Simulation summary

Compound; Space group; Case; measured; Theory; Remark; Result
Fe₅Mn(100) surface; Amm2, #38; outermost layer 3 Fe, subsurface MnFe₂; -; r²SCAN; -; E_vac − E_F 4.89 eV
Ni3P; I-4; (101) surface, ending in Ni over Ni and NiP; -; r²SCAN; -; E_vac − E_F 4.77 eV
AgFeS₂O₈(110) surface; C2/m, #12; outermost layer O, subsurface S and O, from the bulk band edges; -; HSE06; -; ionization energy 9.94 eV
Ca₅SrO₆(111) surface; C2/m, #12; outermost layer Ca₂O₂, subsurface SrCaO₂, from the bulk band edges; -; HSE06; -; ionization energy 4.90 eV
Ba2In2O5; Ima2; Ba migration by the vacancy mechanism, charge: 2, path: the easiest; -; r2SCAN on a learned potential's paths; -; diffusion barrier 1.74 eV
PtMo(001) surface; Pmma, #51; outermost layer Pt, subsurface Mo; -; r²SCAN; -; direction-averaged surface stress (tensile positive) 1.6 N/m
CuAu-ordered copper aluminium disulphide; -; interstitial copper (Cuᵢ), optimal growth conditions for forming the defect; -; r2SCAN with HSE06 band edges; -; "formation energy (charge +1, Fermi level at VBM) 0.68 eV; formation energy (charge -1, Fermi level at VBM) 5.23 eV"
HfO2; Pca21; interstitial O; -; PBE0; -; "metastable (+/0) level relative to the valence band maximum 1.16 eV; metastable (0/−) level relative to the valence band maximum 3.29 eV; metastable (−/2−) level relative to the valence band maximum 2.22 eV"
LiMg2RuH7; P63/mmc; Cu on Mg's site; -; r2SCAN with HSE06 band edges; further charges may be stable; "(3+/+) level relative to the valence band maximum 1.15 eV; (3+/+) level's depth below the conduction band minimum 3.40 eV; (+/−) level relative to the valence band maximum 2.52 eV; (+/−) level's depth below the conduction band minimum 2.02 eV"
rutile titanium(IV) oxide; P4₂/mnm, #136; vacancy-vacancy pair (Vac_Ti–Vac_O); -; HSE06; "sensitive to the host's soft mode; the host may rearrange around v_O–v_Ti(+2); a lower state of v_O–v_Ti(+2) may be missing; the host may rearrange around v_Ti(0)"; E_bind (isolated defects minus complex) for (Vac_O–Vac_Ti)²⁺ from Vac_O²⁺ + Vac_Ti⁰ 0.24 eV
Sc₂O₂Te(001) surface; I4/mmm, #139; outermost layer half a layer of Te, subsurface Sc, from the bulk band edges; -; HSE06; -; ionization energy 5.94 eV
In₂Ag₂GeS₆; Cc, #9; neutral sulfur vacancy defect (Vac_S), Wyckoff position 4a at (0.2, 0.01, 0.8), S-rich limit; -; r²SCAN; -; E_form 1.41 eV
NiY₂BaO₅(010) surface; Immm, #71; outermost layer 2 O, subsurface BaY₂NiO, from the bulk band edges; -; r2SCAN+U; -; ionization energy 5.54 eV
tetragonal Ruddlesden-Popper Hf₂Sr₃O₇(001) surface; -; outermost layer O, subsurface Sr, from the bulk band edges; -; r²SCAN; -; E_vac − E_CBM 0.34 eV
Ti5Ga3; P63/mcm; (10-10) surface, ending in TiGa over Ti; -; r²SCAN; -; E_vac − E_F 3.96 eV
CdMg₂Te₃; Cc, #9; aluminum-on-magnesium substitution (Al_Mg), 4a site at (0, 0.08, 0); -; HSE06; further charges may be stable; "(+/−) level relative to the valence band maximum 2.59 eV; (+/−) level's depth below the conduction band minimum 0.12 eV"
ZnCd₃Te₄; P4̄3m, #215; neodymium-on-cadmium substitution (Nd_Cd); -; r2SCAN+rVV10 with HSE06 band edges; 4f levels left out; "(+/0) level relative to the valence band maximum 1.70 eV; (+/0) level's depth below the conduction band minimum 0.01 eV"
CsCl-type HgHo(100) surface; -; outermost layer half a layer of Hg, subsurface Ho; -; r²SCAN; -; surface energy σ 1.35 J m⁻²
Pb₄O₈BP; P2₁/c, #14; phosphorus vacancy defect (Vac_P), optimal growth conditions for forming the defect; -; r2SCAN with HSE06 band edges; -; formation energy (charge -5, Fermi level at VBM) 13.44 eV
Bi₃LuO₆; R3̄, #148; interstitial lutetium (Luᵢ); -; r2SCAN with HSE06 band edges; further charges may be stable; "(3+/+) level relative to the valence band maximum 2.13 eV; (3+/+) level's depth below the conduction band minimum 1.32 eV"
NdBa₂SbO₆; R3̄, #148; antimony vacancy defect (Vac_Sb), optimal growth conditions for forming the defect; -; r2SCAN with HSE06 band edges; further charges may be stable; defect formation energy E^f for a mid-gap Fermi level 4.81 eV
rock-salt HgTe; Fm-3m; (110) surface, ending in HgTe over HgTe; -; r2SCAN+rVV10; -; "outward relaxation of surface Te atoms relative to the slab center 0.01 Å; outward relaxation of surface Hg atoms relative to the slab center -0.17 Å"
Ba2SrTeO6; R-3; Sb on Te's site; -; r2SCAN with HSE06 band edges; -; "zero-phonon line energy E_ZPL for capture of an electron by the defect with charge 0 4.05 eV; relaxation energy for electron capture in charge state 0 1.38 eV; average phonon energy ⟨ħω⟩ for electron trapping at a defect of charge 0 50 meV; lower-bound Huang-Rhys factor for capture of an electron by the defect with charge 0 27.9; classical electron capture barrier for charge state 0 1.28 eV; PL peak position for radiative electron capture by the 0 charge state 2.66 eV"
alpha-tellurium(IV) oxide; P4₁2₁2, #92; -; formation enthalpy -77.3 kcal/mol, or -1.12 eV/atom (298 K); r²SCAN; -; ΔE_f -1.06 eV atom⁻¹